Calculated properties

r²SCAN gives a Zn atom (bonded to 4 O; 3.60 Å from the defect) at interstitial H (charge +1; as a hydroxyl; nearest metals Ga at 2.4 Å, Zn at 2.4 Å, In at 3.1 Å, Ga at 3.3 Å and Ga at 3.3 Å) in low-density a-InGaZnO4 (ρ = 5.24 g/cm³) (remark: such values missed their lab check; a learned potential made the glass; the sign means little, as η is near 1) a ⁶⁷Zn quadrupolar coupling constant C_Q of 22.6 MHz and an EFG tensor asymmetry of 0.96.